Computed values

Compound  Symmetry  Functional  Mean atomic volume [Å^3/atom]
ThNBr  P4/nmm  vdW-DF-cx  20.7
NSF  P1  r2SCAN+D4  18.2